Relaxed structures from a DFT study of a Si vacancy near the interface of HfO2/SiO2 on Si(001)

They can include metastable forms and reference structures, such as a clean host or a free molecule. Learned potentials proposed many of the starting structures, and made any amorphous part.

A periodic cell (H4Hf33O130Si121, charge -1, net moment 1 μB), relaxed in r2SCAN:
288
Lattice="10.8885 0 0 0 10.8885 0 1.0762 -0.3654 37.9438" pbc="T T T"
O 2.802 2.693 0.134
O 8.261 8.086 0.19
Si 3.978 3.818 0.308
Si 9.409 9.237 0.281
Si 1.537 1.701 0.422
Si 1.943 7.014 0.387
Si 4.043 9.354 0.445
Si 7.146 6.944 0.504
Si 7.451 1.765 0.581
Si 9.117 3.544 0.623
Si 2.76 0.016 1.634
Si 0.178 8.105 1.563
Si 5.61 2.736 1.674
Si 2.951 5.421 1.738
Si 8.414 10.869 1.732
Si 8.24 5.351 1.812
Si 5.571 8.153 1.763
Si 10.928 2.721 1.863
Si 4.201 1.338 3.005
Si 9.713 6.756 3.025
Si 1.464 9.49 3.021
Si 1.48 4.115 3.101
Si 4.271 6.759 3.145
Si 6.965 9.533 3.076
Si 9.716 1.257 3.211
Si 6.859 4.065 3.179
Si 5.552 -0.019 4.421
Si 2.855 2.699 4.407
Si 2.839 8.139 4.411
Si 8.328 8.122 4.405
Si 8.277 2.664 4.465
Si 11.007 5.439 4.481
Si 0.184 10.794 4.515
Si 5.568 5.421 4.558
Si 1.528 1.331 5.817
Si 6.91 1.325 5.815
Si 4.18 4.036 5.838
Si 9.619 4.052 5.838
Si 1.493 6.788 5.81
Si 6.97 6.791 5.842
Si 4.206 9.486 5.801
Si 9.667 9.454 5.824
Si 8.29 -0.049 7.142
Si 2.865 -0.039 7.188
Si 5.561 2.684 7.185
Si 11.023 2.691 7.164
Si 2.838 5.423 7.175
Si 8.244 5.394 7.249
Si 5.58 8.134 7.192
Si 11.012 8.095 7.191
Si 4.25 1.308 8.546
Si 9.633 1.328 8.503
Si 1.495 4.061 8.533
Si 1.49 9.458 8.528
Si 6.963 9.498 8.54
Si 6.816 4.048 8.644
Si 9.65 6.75 8.568
Si 4.205 6.752 8.563
Si 10.959 10.793 9.83
Si 5.63 -0.028 9.909
Si 2.878 2.688 9.861
Si 8.275 2.681 9.897
Si 11.04 5.415 9.914
Si 2.878 8.131 9.917
Si 8.269 8.101 9.922
Si 5.382 5.373 10.09
Si 1.5 1.263 11.055
Si 9.662 4.034 11.222
Si 4.324 9.461 11.25
Si 6.945 1.344 11.316
Si 1.515 6.772 11.264
Si 6.874 6.761 11.296
Si 9.622 9.489 11.28
Si 3.925 3.972 11.567
Si 2.963 0.051 12.422
Si 11.131 2.64 12.42
Si 8.325 5.439 12.582
Si 11.106 8.198 12.601
Si 8.275 -0.061 12.712
Si 5.632 2.724 12.742
Si 5.582 8.091 12.749
Si 1.929 4.11 13.263
Si 1.717 9.573 13.807
Si 9.809 1.279 13.859
Si 9.77 6.796 13.91
Si 4.311 1.242 13.978
Si 4.101 6.763 14.039
Si 7.029 4.136 14.078
Si 6.992 9.437 14.169
Si 11.211 5.173 14.77
Si 2.658 2.58 14.935
Si 0.601 0.222 15.141
Si 8.876 2.994 15.09
Si 5.844 5.849 15.293
Si 3.353 8.686 15.257
Si 5.118 10.356 15.303
O 10.163 4.011 15.376
O 1.508 1.544 15.481
Si 8.281 7.824 15.462
O 7.13 6.735 15.829
H 1.112 5.683 15.918
O 3.015 3.425 16.294
O 8.397 2.286 16.497
O 11.313 10.365 16.607
H 5.407 -0.057 16.69
O 5.135 5.459 16.725
O 2.531 8.644 16.732
O 8.96 8.153 16.943
Si 1.354 9.409 17.547
O 6.579 3.598 17.821
Si 2.64 3.407 17.861
O 10.142 5.984 17.928
Si 7.975 2.792 17.963
O 1.148 4.041 18.097
Si 5.38 4.655 18.077
Si 9.844 7.562 18.168
O 11.252 8.339 18.257
O 2.693 1.899 18.434
O 9.303 3.574 18.515
O 3.912 4.146 18.581
Si 10.59 4.584 18.625
O 2.041 10.269 18.745
O 7.557 1.58 18.939
O 5.981 5.561 19.288
Si 2.126 0.818 19.472
O 9.055 7.751 19.619
O 0.626 1.344 19.862
O 6.725 10.146 19.96
Si 7.593 0.623 20.224
O 10.775 4.859 20.207
O 9.182 0.314 20.45
O 3.003 0.707 20.829
Si 6.409 5.213 20.802
Si 10.457 1.093 21.028
O 7.859 4.58 21.11
Si 9.233 8.027 21.206
Hf 6.039 8.851 21.258
O 5.309 4.187 21.453
O 6.393 6.696 21.494
O 7.109 1.284 21.615
O 10.377 9.011 21.601
O 3.292 5.815 21.652
Hf 9.764 4.525 21.796
O 10.089 2.474 21.881
O 4.191 8.288 21.89
O 7.877 8.599 22.02
O 9.363 6.63 22.087
O 1.588 7.758 22.128
O 2.851 3.214 22.167
Si 3.909 4.419 22.189
O 11.127 0.343 22.307
Si 3.049 7.241 22.357
O 5.462 10.307 22.546
Hf 3.156 1.102 22.749
O 11.316 4.869 23.143
Hf 0.73 9.289 23.105
Hf 7.598 6.67 23.306
O 2.628 10.02 23.255
Hf 6.606 0.905 23.496
O 4.913 1.99 23.556
O 1.619 1.873 23.74
O 3.861 4.65 23.849
O 6.489 5.049 23.824
Hf 10.465 1.596 23.928
O 8.882 4.909 23.945
O 8.436 2.029 23.987
O 3.367 7.256 24.035
O 5.906 7.651 24.045
Hf 4.475 9.241 24.096
Hf 1.867 3.884 24.174
O 11.484 7.882 24.641
O 10.656 -0.231 24.711
Hf 10.441 6.088 24.716
O 8.735 7.492 24.776
O 6.241 10.201 24.87
Hf 7.529 3.651 25.005
Hf 5.061 5.971 24.984
O 3.734 0.381 25.062
O 11.012 3.114 25.251
O 6.598 1.721 25.519
O 1.388 5.532 25.464
Hf 4.556 2.237 25.701
O 2.735 3.059 25.899
O 5.606 4.054 25.932
Hf 2.175 7.365 25.998
O 3.733 8.819 26.008
O 6.707 6.318 26.332
O 3.771 6.066 26.502
O 8.624 9.806 26.507
O 9.798 6.039 26.596
Hf 6.844 -0.199 26.733
O 1.472 0.816 26.841
Hf 8.31 7.622 26.771
Hf 10.543 10.466 26.769
O 8.007 3.796 26.905
O 1.295 9.161 26.859
Hf 3.041 10.515 26.893
O 9.935 1.492 27.03
Hf 0.947 2.754 27.146
O 4.706 0.941 27.346
O 6.501 8.875 27.551
Hf 6.515 4.95 27.887
O 9.98 7.978 28.018
O 1.957 6.947 28.062
O 7.271 1.173 28.177
O 10.396 3.951 28.196
O 2.241 3.83 28.313
Hf 8.884 2.532 28.375
O 4.907 3.715 28.458
Hf 3.385 5.508 28.487
O 8.032 6.203 28.545
Hf 9.962 5.891 28.742
O 5.226 6.434 28.841
O 2.784 9.758 28.863
O 10.63 10.37 28.856
Hf 0.839 8.546 28.971
Hf 5.598 1.914 29.198
O 0.92 1.903 29.341
O 7.298 3.497 29.402
Hf 5.757 8.375 29.378
O 5.411 10.535 29.666
O 3.722 1.547 29.885
O 11.074 6.967 30.106
Hf 2.351 3.008 30.193
O 9.276 1.908 30.267
O 2.9 5.149 30.372
O 7.366 8.229 30.36
Hf 3.606 10.405 30.521
Hf 10.894 0.52 30.574
O 9.529 4.691 30.74
O 4.406 8.514 30.891
O 0.908 9.391 30.88
O 5.841 2.532 31.24
Hf 7.921 3.271 31.393
O 1.934 0.886 31.593
O 1.047 3.72 31.649
Si 7.698 8.424 31.93
Si 10.566 4.531 31.961
O 3.494 3.412 32.061
O 7.056 4.949 32.073
Hf 11.151 7.9 32.141
O 9.16 7.861 32.183
O 9.872 0.113 32.264
O 2.381 7.245 32.253
O 7.454 9.973 32.3
Si 4.817 2.625 32.513
Hf 2.504 5.214 32.454
O 7.802 1.726 32.615
O 11.223 5.845 32.619
O 3.188 9.863 32.698
O 6.493 7.611 32.754
Si 8.4 0.266 32.914
O 4.239 1.139 32.869
O 4.707 5.972 32.931
Si 2.724 0.501 32.988
Hf 4.037 7.981 32.962
O 9.747 3.616 33.063
Si 6.356 5.959 33.089
O 5.41 3.332 33.859
O 11.152 8.737 33.937
O 1.89 0.795 34.301
O 2.425 5.213 34.411
O 8.245 0.08 34.535
O 7.152 5.846 34.506
Si 9.954 3.45 34.731
O 3.393 7.626 34.815
O 11.479 2.895 35.07
O 8.756 2.518 35.244
O 9.219 7.468 35.241
O 3.453 2.534 35.326
O 9.603 4.922 35.283
Si 1.92 1.958 35.447
Si 5.08 2.796 35.386
Si 2.416 6.46 35.442
Si 10.715 8.141 35.369
O 6.17 1.569 35.504
Si 8.446 6.063 35.483
Si 7.784 1.247 35.556
O 11.792 6.983 35.706
O 5.395 3.781 36.645
O 10.762 9.203 36.625
O 1.815 1.253 36.9
O 2.821 5.878 36.903
O 7.814 5.982 36.974
O 8.12 0.779 37.052
H 10.664 3.589 37.227
H 5.768 9.561 37.176
O 4.036 7.857 37.901

A periodic cell (H4Hf33O130Si121, charge -4), relaxed in r2SCAN:
288
Lattice="10.8885 0 0 0 10.8885 0 1.0762 -0.3654 37.9438" pbc="T T T"
O 2.799 2.762 0.186
O 8.256 8.138 0.212
Si 3.983 3.884 0.318
Si 9.408 9.287 0.271
Si 1.949 7.068 0.375
Si 4.05 9.413 0.449
Si 1.54 1.762 0.462
Si 7.135 6.998 0.504
Si 7.452 1.811 0.583
Si 9.123 3.593 0.635
Si 2.771 0.073 1.645
Si 0.186 8.16 1.551
Si 8.427 0.035 1.734
Si 5.617 2.797 1.674
Si 2.96 5.49 1.743
Si 8.241 5.406 1.809
Si 5.575 8.216 1.773
Si 10.928 2.783 1.893
Si 4.213 1.402 3.007
Si 9.724 6.811 3.013
Si 1.469 9.542 3.018
Si 1.494 4.181 3.106
Si 6.976 9.594 3.079
Si 9.716 1.31 3.227
Si 6.862 4.125 3.179
Si 4.275 6.828 3.158
Si 5.566 0.051 4.419
Si 2.865 2.759 4.409
Si 2.849 8.215 4.425
Si 8.345 8.177 4.394
Si 0.196 -0.044 4.514
Si 8.273 2.723 4.471
Si 0.133 5.502 4.477
Si 5.577 5.483 4.56
Si 1.54 1.38 5.813
Si 6.91 1.387 5.83
Si 4.191 4.094 5.84
Si 9.632 4.107 5.822
Si 1.507 6.85 5.807
Si 6.996 6.849 5.831
Si 9.678 9.506 5.822
Si 4.221 9.579 5.811
Si 8.301 0.007 7.141
Si 11.018 2.729 7.14
Si 2.89 0.063 7.223
Si 5.565 2.751 7.205
Si 8.269 5.445 7.237
Si 2.85 5.483 7.171
Si 5.61 8.212 7.16
Si 11.029 8.156 7.187
Si 9.637 1.376 8.513
Si 1.479 4.097 8.489
Si 4.261 6.826 8.511
Si 1.51 9.526 8.516
Si 6.969 9.569 8.541
Si 4.228 1.452 8.626
Si 6.832 4.122 8.637
Si 9.667 6.805 8.558
Si 10.991 -0.043 9.835
Si 5.633 0.05 9.909
Si 8.263 2.728 9.896
Si 11.066 5.455 9.878
Si 2.902 8.17 9.861
Si 8.297 8.158 9.905
Si 2.872 2.902 9.956
Si 5.38 5.43 10.058
Si 1.523 1.343 11.044
Si 9.677 4.068 11.203
Si 1.821 6.549 11.18
Si 6.912 6.787 11.242
Si 4.34 9.496 11.219
Si 6.915 1.42 11.344
Si 9.721 9.449 11.275
Si 3.56 4.532 11.696
Si 2.973 0.084 12.391
Si 11.061 2.609 12.429
Si 0.373 8.028 12.525
Si 8.33 5.452 12.569
Si 8.295 -0.077 12.683
Si 5.489 2.884 12.688
Si 5.633 8.116 12.697
Si 1.777 3.982 13.42
Si 1.733 9.538 13.72
Si 9.782 1.249 13.88
Si 4.308 1.28 13.95
Si 9.81 6.771 13.898
Si 7.021 4.113 14.04
Si 4.194 6.733 13.967
Si 7.019 9.436 14.152
Si 11.129 5.101 14.86
Si 2.598 2.478 14.986
Si 0.578 0.123 15.103
Si 8.806 2.944 15.118
Si 3.363 8.654 15.17
Si 5.12 10.35 15.243
Si 5.894 5.817 15.281
O 10.05 3.979 15.486
Si 8.32 7.821 15.456
O 1.53 1.371 15.571
O 7.165 6.729 15.802
H 1.007 5.665 15.998
O 2.989 3.373 16.301
O 8.277 2.208 16.489
O 11.23 10.178 16.507
H 5.386 -0.092 16.644
O 2.53 8.571 16.634
O 5.18 5.412 16.704
O 8.977 8.117 16.952
Si 1.342 9.31 17.463
Si 2.61 3.393 17.865
O 6.514 3.503 17.875
O 10.083 5.922 17.95
Si 7.923 2.708 17.982
O 1.108 4.001 18.082
Si 5.365 4.627 18.083
Si 9.849 7.51 18.186
O 11.297 8.227 18.221
O 2.691 1.887 18.423
O 9.268 3.497 18.469
O 3.869 4.171 18.56
Si 10.541 4.516 18.631
O 2.025 10.245 18.592
O 7.566 1.484 18.956
O 5.982 5.535 19.275
Si 2.108 0.755 19.393
O 9.106 7.75 19.64
O 0.61 1.26 19.803
O 6.74 10.051 19.947
Si 7.611 0.513 20.241
O 10.731 4.758 20.207
O 9.208 0.207 20.446
O 3.015 0.591 20.713
Si 6.407 5.147 20.793
Si 10.482 1.003 21.014
O 7.84 4.456 21.042
Si 9.232 7.965 21.251
Hf 6.017 8.772 21.265
O 5.284 4.125 21.4
O 6.424 6.607 21.506
O 4.154 8.157 21.481
O 7.138 1.175 21.627
O 3.227 5.729 21.604
O 10.352 8.946 21.722
Hf 9.716 4.427 21.809
O 10.092 2.377 21.854
O 7.874 8.515 22.038
O 2.835 3.137 22.062
Si 3.877 4.352 22.132
O 9.346 6.53 22.056
O 1.615 7.748 22.092
Si 3.089 7.212 22.237
O 11.233 0.286 22.263
Hf 3.145 1.042 22.62
O 5.448 10.185 22.562
O 11.289 4.77 23.106
Hf 0.798 9.24 23.138
Hf 7.598 6.623 23.34
O 2.728 9.987 23.271
Hf 6.611 0.811 23.52
O 4.847 1.83 23.477
O 1.677 1.802 23.729
O 3.856 4.562 23.793
O 6.471 4.979 23.797
Hf 10.496 1.541 23.927
O 8.869 4.839 23.931
O 3.462 7.241 23.891
O 8.461 1.961 23.995
O 5.926 7.611 24.03
Hf 1.867 3.827 24.144
Hf 4.514 9.235 24.233
Hf 10.452 6.025 24.68
O 8.808 7.435 24.737
O 11.516 7.845 24.653
O 10.764 10.628 24.712
O 6.383 10.101 24.855
Hf 7.492 3.588 25.014
Hf 5.047 5.912 24.956
O 3.937 0.203 25.233
O 11.03 3.028 25.234
O 6.535 1.706 25.44
O 1.417 5.48 25.369
Hf 4.512 2.217 25.686
O 2.698 3.054 25.873
O 5.566 4.008 25.927
Hf 2.146 7.289 26.047
O 3.705 8.643 26.013
O 6.764 6.244 26.261
O 3.743 5.979 26.467
O 8.749 9.74 26.51
O 9.909 5.956 26.574
Hf 8.438 7.61 26.769
Hf 10.627 10.425 26.787
Hf 6.781 10.53 26.788
O 7.984 3.744 26.903
O 1.37 9.111 26.944
O 1.616 0.765 26.985
O 10.005 1.442 27.048
Hf 3.258 10.382 27.035
Hf 0.996 2.661 27.158
O 4.562 1.295 27.455
O 6.885 8.628 27.606
Hf 6.548 5.021 27.896
O 10.082 7.887 28.032
O 7.23 1.13 28.134
O 1.923 6.852 28.068
O 10.394 3.871 28.217
Hf 8.857 2.461 28.337
O 2.248 3.791 28.333
Hf 3.455 5.474 28.504
O 4.924 3.894 28.567
O 8.126 6.114 28.56
Hf 10.052 5.825 28.725
O 5.195 6.574 28.748
O 10.657 10.316 28.879
Hf 0.892 8.507 29.011
O 2.885 9.647 29.006
Hf 5.564 1.934 29.183
Hf 5.59 8.613 29.153
O 0.895 1.886 29.425
O 7.288 3.448 29.392
O 5.401 -0.155 29.822
O 3.688 1.623 29.985
Hf 2.309 3.035 30.222
O 11.11 6.924 30.154
O 9.225 1.854 30.257
O 7.202 8.424 30.25
O 2.867 5.176 30.386
Hf 10.861 0.495 30.587
Hf 3.606 10.484 30.642
O 9.524 4.654 30.782
O 11.762 9.387 30.922
O 4.45 8.617 30.977
O 5.82 2.584 31.28
Hf 7.893 3.265 31.36
O 1.884 0.885 31.678
O 1.035 3.761 31.713
Si 7.603 8.504 31.791
Si 10.541 4.544 32.016
O 9.085 7.942 32.034
O 3.464 3.459 32.111
O 7.071 4.96 32.085
Hf 11.067 7.902 32.117
O 9.846 0.127 32.307
O 2.357 7.275 32.26
O 7.398 10.02 32.323
Si 4.788 2.665 32.529
Hf 2.476 5.258 32.452
O 7.796 1.768 32.657
O 11.162 5.874 32.681
O 6.489 7.632 32.696
O 3.166 9.893 32.809
Si 8.366 0.289 32.924
O 4.194 1.187 32.924
O 4.706 5.993 32.937
Hf 4.043 8.009 32.91
Si 2.685 0.525 33.059
O 9.753 3.626 33.135
Si 6.358 6 33.055
O 5.389 3.36 33.888
O 11.098 8.756 33.929
O 1.863 0.833 34.382
O 2.407 5.248 34.427
O 7.138 5.899 34.5
O 8.21 0.108 34.559
Si 9.939 3.483 34.779
O 3.405 7.667 34.828
O 11.465 2.945 35.152
O 8.754 2.542 35.316
O 9.567 4.948 35.347
O 9.208 7.496 35.269
O 3.439 2.58 35.393
Si 5.066 2.84 35.403
Si 2.425 6.514 35.428
Si 10.707 8.17 35.363
Si 1.906 2.01 35.499
Si 8.415 6.102 35.485
Si 7.766 1.274 35.576
O 6.154 1.613 35.56
O 11.798 7.037 35.734
O 10.745 9.246 36.621
O 5.388 3.836 36.661
O 2.825 5.928 36.906
O 1.805 1.306 36.959
O 7.774 6.049 36.983
O 8.101 0.795 37.079
H 5.778 9.621 37.184
H 10.698 3.651 37.257
O 4.045 7.915 37.913

A periodic cell (H4Hf33O130Si121, charge -4), relaxed in r2SCAN:
288
Lattice="10.8885 0 0 0 10.8885 0 1.0762 -0.3654 37.9438" pbc="T T T"
O 2.789 2.748 0.177
O 8.246 8.133 0.21
Si 3.968 3.873 0.321
Si 9.398 9.282 0.277
Si 1.937 7.062 0.383
Si 1.527 1.754 0.463
Si 7.125 6.994 0.507
Si 4.036 9.409 0.455
Si 7.44 1.806 0.59
Si 9.11 3.589 0.639
Si 0.171 8.153 1.56
Si 8.415 0.03 1.74
Si 2.759 0.07 1.651
Si 5.604 2.792 1.679
Si 2.945 5.478 1.747
Si 8.227 5.402 1.814
Si 5.564 8.211 1.775
Si 10.918 2.78 1.894
Si 4.199 1.4 3.016
Si 9.704 6.808 3.025
Si 1.458 9.537 3.021
Si 1.471 4.181 3.12
Si 6.962 9.59 3.086
Si 9.707 1.308 3.228
Si 6.85 4.118 3.183
Si 4.269 6.812 3.151
Si 5.554 0.045 4.43
Si 2.853 2.763 4.415
Si 2.839 8.193 4.409
Si 8.327 8.173 4.41
Si 0.187 -0.043 4.516
Si 8.264 2.719 4.472
Si 10.989 5.498 4.498
Si 5.569 5.477 4.565
Si 1.527 1.388 5.814
Si 6.907 1.388 5.835
Si 4.181 4.097 5.848
Si 1.493 6.849 5.807
Si 4.207 9.544 5.793
Si 9.667 9.51 5.823
Si 9.595 4.101 5.851
Si 6.98 6.839 5.854
Si 2.885 0.036 7.179
Si 8.301 0.011 7.151
Si 5.549 2.739 7.206
Si 11.017 2.748 7.155
Si 2.828 5.484 7.173
Si 5.589 8.2 7.178
Si 11.018 8.161 7.186
Si 8.22 5.43 7.291
Si 9.635 1.393 8.519
Si 1.533 4.058 8.514
Si 4.221 6.822 8.538
Si 1.48 9.566 8.5
Si 6.971 9.556 8.54
Si 4.2 1.406 8.571
Si 9.675 6.794 8.56
Si 6.74 4.111 8.713
Si 2.893 8.244 9.836
Si 11.015 0.017 9.861
Si 5.653 0.073 9.882
Si 8.251 2.737 9.907
Si 3.064 2.959 9.929
Si 11.09 5.441 9.868
Si 8.3 8.147 9.903
Si 5.21 5.402 10.176
Si 1.629 1.435 10.981
Si 9.676 4.095 11.194
Si 1.685 6.751 11.178
Si 6.898 6.764 11.216
Si 4.35 9.545 11.199
Si 9.7 9.492 11.255
Si 6.948 1.403 11.361
Si 3.384 5.379 12.222
Si 2.999 0.136 12.381
Si 11.121 2.666 12.367
Si 8.323 5.455 12.576
Si 11.172 8.125 12.553
Si 5.716 8.2 12.638
Si 8.332 -0.045 12.676
Si 5.578 2.825 12.693
Si 1.771 4.043 13.465
Si 1.729 9.592 13.688
Si 9.84 1.31 13.845
Si 9.792 6.776 13.911
Si 4.372 1.273 13.958
Si 7.08 4.052 14.049
Si 4.315 6.819 13.951
Si 7.052 9.473 14.168
Si 11.135 5.146 14.914
Si 2.674 2.506 14.974
Si 0.608 0.178 15.086
Si 8.872 2.965 15.15
Si 3.318 8.677 15.141
Si 5.937 5.732 15.274
Si 5.111 10.311 15.255
O 1.564 1.429 15.537
Si 8.307 7.825 15.456
O 10.104 4.001 15.563
O 7.116 6.759 15.769
H 1.015 5.758 16.026
O 3.02 3.409 16.297
O 8.34 2.187 16.499
O 11.244 10.234 16.491
O 2.492 8.561 16.599
O 5.196 5.375 16.693
H 5.344 10.698 16.68
O 8.943 8.103 16.965
Si 1.328 9.329 17.441
Si 2.628 3.4 17.86
O 6.543 3.479 17.863
Si 7.959 2.693 17.984
O 10.094 5.931 17.964
O 1.132 4.021 18.085
Si 5.391 4.599 18.081
Si 9.839 7.516 18.192
O 11.273 8.259 18.199
O 2.688 1.883 18.389
O 9.289 3.501 18.48
O 3.897 4.151 18.567
Si 10.56 4.523 18.639
O 2.04 10.243 18.569
O 7.605 1.468 18.955
O 6.012 5.513 19.265
Si 2.117 0.754 19.37
O 9.114 7.757 19.652
O 0.618 1.252 19.785
O 6.763 10.042 19.943
Si 7.631 0.503 20.245
O 10.749 4.76 20.215
O 9.226 0.196 20.468
O 3.03 0.596 20.685
Si 6.42 5.136 20.794
Si 10.507 0.997 21.013
O 7.851 4.443 21.047
Si 9.239 7.964 21.266
Hf 6.025 8.762 21.255
O 5.288 4.12 21.395
O 4.162 8.147 21.43
O 6.433 6.597 21.502
O 7.141 1.172 21.621
O 3.23 5.727 21.59
O 10.35 8.948 21.748
Hf 9.727 4.421 21.814
O 10.113 2.37 21.853
O 2.836 3.136 22.046
O 7.878 8.504 22.046
Si 3.877 4.351 22.121
O 9.356 6.524 22.059
O 1.63 7.759 22.076
Si 3.104 7.215 22.214
O 11.284 0.287 22.251
Hf 3.132 1.045 22.597
O 5.467 10.162 22.559
O 11.297 4.768 23.109
Hf 0.819 9.237 23.141
Hf 7.602 6.619 23.344
O 2.751 9.991 23.266
Hf 6.615 0.804 23.514
O 4.836 1.804 23.469
O 1.688 1.807 23.736
O 3.858 4.558 23.783
O 6.475 4.974 23.795
Hf 10.507 1.54 23.927
O 8.875 4.833 23.931
O 3.483 7.244 23.865
O 8.469 1.955 23.99
O 5.938 7.606 24.039
Hf 1.875 3.828 24.151
Hf 4.526 9.236 24.243
O 11.528 7.839 24.65
Hf 10.456 6.022 24.682
O 8.816 7.428 24.739
O 10.774 10.627 24.708
O 6.396 10.099 24.854
Hf 7.495 3.582 25.012
Hf 5.049 5.907 24.953
O 11.033 3.023 25.236
O 3.952 0.188 25.252
O 6.535 1.706 25.427
O 1.42 5.475 25.374
Hf 4.512 2.205 25.688
O 2.704 3.052 25.878
O 5.566 4.001 25.923
O 3.699 8.632 26.012
Hf 2.145 7.282 26.058
O 6.767 6.238 26.261
O 3.745 5.975 26.465
O 8.754 9.734 26.508
O 9.916 5.953 26.577
Hf 8.441 7.604 26.772
Hf 10.63 10.421 26.787
Hf 6.783 10.523 26.791
O 7.985 3.738 26.901
O 1.369 9.104 26.95
O 1.62 0.759 26.984
O 10.008 1.438 27.049
Hf 3.259 10.371 27.044
Hf 0.999 2.655 27.163
O 4.568 1.29 27.458
O 6.892 8.625 27.613
Hf 6.551 5.014 27.893
O 10.081 7.881 28.038
O 7.234 1.126 28.131
O 1.925 6.847 28.075
O 10.396 3.866 28.218
Hf 8.859 2.456 28.338
O 2.249 3.786 28.336
Hf 3.459 5.466 28.508
O 4.927 3.889 28.565
O 8.127 6.108 28.559
Hf 10.053 5.819 28.731
O 5.198 6.569 28.749
O 10.657 10.313 28.878
Hf 0.889 8.503 29.018
O 2.88 9.645 29.016
Hf 5.567 1.93 29.185
Hf 5.594 8.603 29.16
O 0.896 1.881 29.423
O 7.289 3.442 29.392
O 5.407 -0.16 29.823
O 3.69 1.619 29.985
Hf 2.308 3.028 30.225
O 11.11 6.917 30.159
O 9.226 1.85 30.258
O 7.205 8.413 30.256
O 2.872 5.169 30.388
Hf 10.859 0.49 30.589
Hf 3.614 10.482 30.647
O 9.523 4.651 30.781
O 11.749 9.381 30.927
O 4.453 8.613 30.98
O 5.817 2.583 31.28
Hf 7.891 3.261 31.363
O 1.883 0.88 31.676
O 1.032 3.756 31.713
Si 7.603 8.496 31.798
Si 10.538 4.539 32.017
O 9.083 7.931 32.043
O 3.459 3.45 32.114
O 7.068 4.956 32.085
Hf 11.065 7.897 32.126
O 9.843 0.125 32.308
O 2.355 7.27 32.261
O 7.398 10.013 32.326
Si 4.785 2.659 32.531
Hf 2.474 5.252 32.456
O 7.791 1.761 32.655
O 11.161 5.867 32.684
O 6.485 7.627 32.701
O 3.162 9.886 32.808
Si 8.364 0.285 32.927
O 4.193 1.177 32.917
O 4.702 5.986 32.937
Hf 4.04 8.003 32.915
Si 2.681 0.519 33.059
O 9.746 3.621 33.133
Si 6.354 5.993 33.058
O 5.384 3.352 33.89
O 11.094 8.753 33.934
O 1.857 0.828 34.38
O 2.405 5.244 34.43
O 7.134 5.892 34.501
O 8.206 0.105 34.561
Si 9.932 3.479 34.778
O 3.401 7.662 34.829
O 11.457 2.938 35.149
O 8.743 2.54 35.313
O 9.563 4.944 35.345
O 9.203 7.491 35.269
O 3.432 2.572 35.389
Si 5.058 2.833 35.407
Si 2.421 6.509 35.432
Si 10.701 8.166 35.368
Si 1.898 2.003 35.499
Si 8.411 6.097 35.488
Si 7.759 1.271 35.579
O 6.146 1.606 35.56
O 11.793 7.032 35.733
O 10.74 9.241 36.626
O 5.378 3.829 36.664
O 2.817 5.924 36.91
O 1.794 1.298 36.958
O 7.768 6.042 36.984
O 8.095 0.792 37.081
H 5.761 9.615 37.187
H 10.679 3.644 37.258
O 4.029 7.912 37.921
